monoclinic MoAs₂O₇ in P2₁/c; r²SCAN + spin-orbit coupling; r2SCAN+SOC band gap 2.91 eV
Mn2Rh3Ir2 in C2/m; r2SCAN; total DOS at the Fermi energy calculated with SOC 0.85 per eV per atom; E_coh (SOC) 5.24 eV/atom
cubic Sr₆Sb₂ON in Fm3̄m; r²SCAN+rVV10; per-atom electron population of the occupied Sb(5s) states 1.8; mean energy of the filled antimony 5s states measured from the Fermi level -10.11 eV; per-atom electron population of the occupied Sb(5p) states 4.9; mean energy of the filled antimony 5p states measured from the Fermi level -3.32 eV; per-atom electron population of the occupied O(2p) states 5.4; mean energy of the filled oxygen 2p states measured from the Fermi level -5.25 eV
monoclinic K₂ZrSnSe₄ in P2/m; r²SCAN+rVV10; shortest Zr–Se bond length 2.69 angstrom; shortest Sn–Se bond length 2.93 angstrom; shortest K–Se bond length 3.17 angstrom
triclinic C₁₄H₁₄N₂O₄Zn in P1̄; r²SCAN+rVV10; Zn-site V_zz 3.97 ×10²¹ V/m²; EFG asymmetry parameter η at the Zn site 0.34; Zn NQCC (absolute value) 11.7 MHz; Zn NQR frequency ν_NQR (highest line) 3.44 MHz
A15 V₃Ir; r2SCAN; per-atom electron population of the occupied V(3d) states 3.9; mean energy of the filled vanadium 3d states measured from the Fermi level -2.00 eV; per-atom electron population of the occupied Ir(5d) states 7.8; mean energy of the filled iridium 5d states measured from the Fermi level -4.07 eV
monoclinic CsRbAt₂O₆ in Pm; r²SCAN shifted to the HSE06 gap + spin-orbit coupling; calculated offset of the absorption onset above the band gap 0.00 eV; E_onset (direct absorption, α = 10/μm) 3.02 eV; coefficient of direct absorption for 589 nm light 2.9 per μm; theoretical maximum power conversion efficiency of a 0.5 μm thick solar cell from direct absorption 24.6 %
trigonal GdInTeO₆ in P312; r2SCAN; local magnetic moment on Gd 6.88 μB